Computed values

YIrPtAl₂ (I4mm, tetragonal) by DFT-PBE => density 9.55 g/cm³, cohesive energy 5.79 eV/atom, states at Fermi level 0.45 per eV per atom
Ti₃Sn (Pm3̄m, cubic) by DFT-r2SCAN => density 5.91 g/cm³, energy above competing phases 41 meV/atom, cohesive energy 4.63 eV/atom, states at Fermi level 0.84 per eV per atom; vs measured: Ti3Sn (P63/mmc): density 6 g/cm³
CsCuO₂ (Cmcm, orthorhombic) by DFT-r2SCAN => density 4.32 g/cm³, energy above competing phases -82 meV/atom, cohesive energy 3.71 eV/atom
ClO₂F (chloryl fluoride) (P1, triclinic) by r²SCAN+rVV10 => density 2.25 g/cm³, cohesive energy 2.28 eV/atom